Formula; Symmetry; Method; Calculated bandgap [eV]
Ti3SnO8; No. 71; DD-RSH-CAM; 4.34
HfMoS2Te2; No. 156; hybrid DFT (HSE06); 0.00